DFT results

r2SCAN predicts that PtAuZn2 in P4/mmm has a total magnetic moment per atom of 0.00 μB per atom.
r2SCAN predicts that tetragonal CuZnGa2 in P4/mmm has a total magnetic moment per atom of 0.00 μB per atom.
r2SCAN gives tetragonal SrAu2Ge2 in I4/mmm a total magnetic moment per atom of 0.00 μB per atom.
LDA predicts that rhombohedral Sc2B in R-3m has a total magnetic moment per atom of 0.00 μB per atom.
r2SCAN+rVV10 gives cubic lithium iodide in Fm-3m a total magnetic moment per atom of 0.00 μB per atom.
r2SCAN predicts that SrMg2N2 in P-3m1 has a total magnetic moment per atom of 0.00 μB per atom.
PBEsol gives beta-strontium carbodiimide in R-3m a total magnetic moment per atom of 0.00 μB per atom.
r2SCAN+rVV10 gives tetragonal Lu3Al2 in P4/mbm a total magnetic moment per atom of 0.00 μB per atom.
r2SCAN gives rhombohedral Li2ZrTeO6 in R3 a total magnetic moment per atom of 0.00 μB per atom.
r2SCAN+rVV10 predicts that K2Au2S3 in Cmcm has a total magnetic moment per atom of 0.00 μB per atom.
r2SCAN gives cubic NaHg in Pm-3m a total magnetic moment per atom of 0.00 μB per atom.
r2SCAN+rVV10 gives monoclinic Zr(CN2)2 in C2/m a total magnetic moment per atom of 0.00 μB per atom.
r2SCAN gives cubic RuPtP in F-43m a total magnetic moment per atom of 0.00 μB per atom.
r2SCAN predicts that hexagonal WBeB in P63/mmc has a total magnetic moment per atom of 0.00 μB per atom.
r2SCAN predicts that LuAl3O6 in R3 has a total magnetic moment per atom of 0.00 μB per atom.
HSE06 predicts that trigonal strontium metaniobate in P-3 has a total magnetic moment per atom of 0.00 μB per atom.